Simulation summary

Task: estimate the r2SCAN+rVV10 result for AgAlP2S6 (C2).
Answer: energy of formation -0.5 eV per atom

Task: estimate the r2SCAN meta-GGA result for monoclinic C8Hf4S5Zr8 (Pm).
Answer: energy of formation -1.4 eV per atom

Q: What does r2SCAN+rVV10 give for triclinic Ca4F4O8WY2 (P-1)?
A: The energy of formation is -3.6 eV per atom.

Q: What does r2SCAN meta-GGA give for hexagonal C3GaMo2Ti2 (P63/mmc)?
A: The energy of formation is -0.6 eV per atom.

Q: What does r2SCAN meta-GGA give for orthorhombic GaNi4Y (Cmmm)?
A: The energy of formation is -0.5 eV per atom.

Q: What does r2SCAN meta-GGA give for B4O3N2 (Cm)?
A: The energy of formation is -2.0 eV per atom.

Q: What does r2SCAN meta-GGA give for monoclinic CCuLa47Ni15 (Cm)?
A: The energy of formation is -0.1 eV per atom.

Q: What does r2SCAN+rVV10 give for AlAsO4 (R-3)?
A: The energy of formation is -2.1 eV per atom.
Experimentally, AlAsO4 (P3121) has a formation enthalpy of -1431.1 kJ/mol (298.15 K).